First-principles data

[r2SCAN on r2SCAN+rVV10 geometries] clean Ir(111) surface, surface Ir atom (bonded to 9 Ir, and to Cl of the adsorbate; 0.1 Å above the adsorbate-free surface's top heavy atom; one of 2 alike) beside intact adsorbed GaCl3, coverage 0.98 × 10¹⁴ cm⁻² (remark: at best metastable, as a reacted form is lower): Bader charge of Ir (ground state) = 0.09 e, Bader charge of Ir (with the core hole, counting its charge) = -0.07 e
[r²SCAN] an extra Ir atom in hydrogenated amorphous silicon nitride (SiN:H) with 20% H, charge 0, mean over cells (remark: the glass is a bond-switching model): Bader charge of Ir (at the transition state of migration) = -0.30 e, net spin moment (at the transition state of migration) = 1 μB, distance from Ir to its nearest atom (at the transition state of migration) = 1.93 Å, strain energy of the glass (at the transition state of migration) = 2.94 eV
[r2SCAN on r2SCAN+rVV10 geometries] gaseous (1,3-cyclohexadiene)(methylcyclopentadienyl)iridium (Ir(MeCp)(chd)), Ir atom (bonded to 9 C), isolated molecule: Bader charge of Ir (ground state) = 0.50 e, Bader charge of Ir (with the core hole, counting its charge) = 0.43 e
[r2SCAN+rVV10] Ir single atom on divacancy-defective freestanding h-BN monolayer, at the relaxed adatom position: Bader charge of Ir = 0.20 e, Hirshfeld moment of Ir = 0.64 μB, net spin moment = 1 μB, shortest Ir-N distance = 1.97 Å, shortest Ir-B distance = 2.09 Å